When bulk ScN (Fm-3m) is measured, the band gap is 0.9 eV. At the WC level, rock-salt ScN (001) in No. 225 (11.3 Å thick) shows a calculated E_gap of 0.00 eV.